Computed values

Calculations on Ni in an interstitial position in Ti2CN [I41/amd, No. 141] (an ordered alloy) with RPBE on r2SCAN geometries (remark: not checked against measurements) yield a dissolution energy of Ni, referenced to bulk Ni of 5.10 eV.